Simulation summary

According to r2SCAN+rVV10, Zr substituting for Fe (site 2 of 2) in FeSi2 (Cmce) (1 in 16) has a substitution energy of 3.22 eV. According to PET-OMAD-S (machine-learned potential), the (010) surface plane of YNbN2 (Pnma, No. 62) (8.1 Å thick) has a surface energy of 2.02 J/m². At the PBEsol level, I on the S site (site 3 of 3) in Rb2Ag4S3 (C2/m, No. 12) (1 out of 12) shows a substitution energy of 0.39 eV. At the HISS level, the (010) surface plane of Cu2SiTe3 (Cc, No. 9) (18.7 Å thick) shows a computed band gap of 0.48 eV. At the HSE06 level, a neutral Cu vacancy in H4CuBO4Cl (P4/n, No. 85) (supercell size: 44 atoms, reference: pure elements) (remark: doubtful: it includes the strain energy of another functional's geometry) shows a formation energy of 5.80 eV. According to PBEsol, Pd3AuSn6 (R-3m, No. 166) has a computed band gap of 0.00 eV. At the r2SCAN level, the (101) surface of Sc5AuCu4 (P4/mmm) (12.7 Å film) shows a density of states within about 0.2 eV of the Fermi level of 0.693 states/eV per atom. At the HSE06 level, the (100) surface of GaAlBAs3 (Imm2) (3.8 Å film) shows an ionization potential of 5.42 eV. At the r2SCAN+D3(BJ) level, a sheet of TaW2S4Se2 (Cm, No. 8) (2-layer slab) shows a density of states within about 0.2 eV of the Fermi level of 0.331 states/eV per atom. According to PBEsol, Y4Co4InGa (C2, No. 5) has a bulk modulus of 99 GPa. According to PBEsol, the (010) surface plane of wurtzite-stannite Li2CdGeS4 (13.6 Å thick) has an ionization potential of 6.04 eV. According to SevenNet-0 (machine-learned potential), Zr on the Nb site in Ti2NbB4 (Immm, No. 71) (1 out of 5) has a substitution energy of -0.16 eV.